Q: What does rev-vdW-DF2 give for an adlayer of CH3C on Si-terminated CoSi2(111) (1.12 nm² cell) (remark: the surface itself rearranges)?
A: The work function (3.6 per nm²) is 4.04 eV, the mean Bader charge per adsorbate (3.6 per nm²) is -1.18 e, the work function (5.4 per nm²) is 4.07 eV, the mean Bader charge per adsorbate (5.4 per nm²) is -1.35 e, the work function (6.3 per nm²) is 3.98 eV and the mean Bader charge per adsorbate (6.3 per nm²) is -1.43 e.

Q: What does r²SCAN+rVV10 give for Zn lattice-matched in-plane to an Ag(110) substrate (2 ML) (remark: two layers have merged into one denser, buckled layer)?
A: The work function is 4.34 eV, the shortest distance from the first layer to substrate Ag is 2.80 Å, the Bader charge per atom of the first layer is 0.05 e and the magnitude of the top layer's Hirshfeld spin moment per atom is 0.00 μB.

Q: What does r²SCAN+rVV10 give for V lattice-matched in-plane to an Re(0001) substrate (3 ML)?
A: The work function is 4.22 eV, the shortest distance from the first layer to substrate Re is 2.53 Å, the Bader charge per atom of the first layer is 0.37 e, the magnitude of the top layer's Hirshfeld spin moment per atom is 1.54 μB and the top layer's d-band centre relative to the Fermi level is 0.68 eV.

Q: What does rev-vdW-DF2 give for an adlayer of atomic O on Si-terminated tetragonal WSi2(112) (1.24 nm² cell)?
A: The work function (0.8 per nm²) is 4.65 eV and the mean Bader charge per adsorbate (0.8 per nm²) is -1.62 e.